With DFT (LDA), we obtain for PtSeTe (space group P3m1) (remark: doubtful) an electronic DOS in a window of about ±0.4 eV centered on the Fermi energy of 0.331 states/eV per atom.
With DFT-PBEsol, we obtain for spinel NiIn2O4 a ΔHf of -1.2 eV atom⁻¹.
With revPBE+D3(BJ), we obtain for the (11-20) surface of Al4P2AsSb (space group R3m) (4.0 Å film) an IP of 5.6 eV.
Calculations on monoclinic Sc10InGaN12 (space group C2/m) with DFT (LDA) yield an average electron effective mass of 0.23 m_0.
Calculations on the (100) surface of IrNiGe2 (space group Pmn21) (3.6 Å film) with PW91 (remark: doubtful: it includes the strain energy of another functional's geometry) yield a specific surface energy of 1.3 J/m².
Calculations on a sheet of 2H-SnS2 (space group P-3m1) (2 layers) with optB88-vdW yield a calculated bandgap energy of 1.3 eV. When SnS2 (P-3m1) is measured, the band gap is 2.27 eV (monolayer).
With PBE+D4, we obtain for a neutral In vacancy (site 1 of 2) in InGaAlN3 (space group Cm) (24-atom cell) a calculated E_gap (HOMO-LUMO) of 0.101 eV.
With DFT-PBE, we obtain for tetragonal MnFeGe4 (space group I422) a mean atomic volume of 15 A^3/atom.